Simulation summary

| Compound | Symmetry | Case | Functional | Remark | Energy of substitution [eV] |
|---|---|---|---|---|---|
| LaRh2GaGe | I4mm | Cu substituting for Ga, 1 in 5 | r2SCAN meta-GGA | - | 1.42 |
| ThIr2Ge2 | Cmme | substitutional tin on the germanium site (5-fold site), 1/12 substitution | r2SCAN meta-GGA | - | 0.88 |
| Mg3Zr2 | R-3m | Ti substituting for Zr, 1 in 14 | GGA-PBEsol | - | 0.15 |
| GdCuGe | P63/mmc | substitutional silicon on the germanium site, 1/8 substitution | GGA-PBEsol | - | 0.07 |
| PuP | Fm-3m | As substituting for P, 1 in 16 | PET-OMat-S (machine-learned potential) | - | 0.38 |
| Ca5Ir3O12 | P-62m | substitutional hydrogen on the oxygen site (5-fold site), 1/24 substitution | MACE-MPA-0 (machine-learned potential) | - | 2.25 |
| Hf3N2O3 | Cmc21 | C substituting for N (3-fold site), 1 in 8 | MS1 | doubtful: it includes the strain energy of another functional's geometry | 4.45 |
| MgAu7Al2 | Fmmm | substitutional zinc on the gold site (11-fold site), 1/21 substitution | PET-OMat-S (machine-learned potential) | - | 0.38 |